DFT results

orthorhombic Hg₂MgO₃ (mercury magnesium oxide) (Cmc2₁) by SevenNet-l3i5 (machine-learned potential) => lowest optical phonon at the zone centre (negative if imaginary) 39.37 cm⁻¹
Ta2CrRu (P4/mmm) by DFT-PBEsol => lowest optical phonon at the zone centre (negative if imaginary) 99.10 cm⁻¹
trigonal Cd1 Hg1 S1 Se1 (P3m1) by PET-OMat-S (machine-learned potential) => lowest optical phonon at the zone centre (negative if imaginary) 23.18 cm⁻¹
monoclinic Y-Cu-Al compound Y₃Cu₄Al₂ (C2/m) by PET-OMat-S (machine-learned potential) => lowest optical phonon at the zone centre (negative if imaginary) 69.39 cm⁻¹